| formula | theory | remark | activation energy relative to the separately adsorbed reactants [eV] |
|---|---|---|---|
| surface step CHCCHCHCHCCH* + O* → CHCCHCHCHCC* + OH* on the (100) face of rhodium | rev-vdW-DF2 | this method missed its lab check | 1.34 |